pristine monoclinic ZrO2(-111), surface Zr atom (bonded to 5 O, and to F of the adsorbate; 1.0 Å below the adsorbate-free surface's top heavy atom) beside the adsorbed product of the step WF5* → WF4* + F* (earlier: WF6 dissociates at its bond to F), adsorption density 0.75 nm⁻²
functional: r2SCAN on r2SCAN+rVV10 geometries
remark: the product may have lower forms
ground-state QTAIM charge of Zr: 2.67 e
Bader atomic charge q(Zr) in the core-hole final state, hole charge counted: 2.71 e